| crystal | symmetry | case | method | remark | total energy with respect to the R3c-ordered phase [meV atom⁻¹] |
|---|---|---|---|---|---|
| scandium aluminate | R3 | R3-ordered, unlike-pair fraction 71% | revTPSS | doubtful: it includes the strain energy of another functional's geometry | 43.02 |
| Al1 Ga1 O3 | R3̄ | - | BLYP | doubtful: it includes the strain energy of another functional's geometry | 17.04 |
| LN | R3̄ | R3-ordered, unlike-pair fraction 57% | SevenNet-0 (machine-learned potential) | - | 93.62 |
| lithium tantalate | R3̄ | R3-ordered, unlike-pair fraction 57% | MACE-MPA-0 (machine-learned potential) | - | 141.1 |
| In1 O3 Sc1 | R32 | R32-ordered, unlike-pair fraction 12% | DFT (PBEsol) | - | -13.30 |